DFT results

gaseous SiCl2(NCO), name: dichloro(isocyanato)silicon by binary-encounter-Bethe (BEB) theory on Hartree-Fock orbitals with an ωB97M-V threshold (remark: not checked against measurements) => total electron-impact ionization cross section at 70 eV 12.2 Å², total electron-impact ionization cross section at 100 eV 12.0 Å², total electron-impact ionization cross section at 200 eV 9.68 Å², total electron-impact ionization cross section at 500 eV 5.73 Å², total electron-impact ionization cross section at 1000 eV 3.48 Å²